First-principles data

Formula & System & Functional & Remark & Molecular adsorption energy (negative if bound) [eV] \\
\hline
amorphous SiO2 with 4.1 OH per nm² & benzenethiol adsorbed, 1.45 nm² cell & HSE06-D3(BJ)//r2SCAN+rVV10 & not checked against measurements; one patch of a glass that a learned potential made; the slab has a lower form & -1.11 \\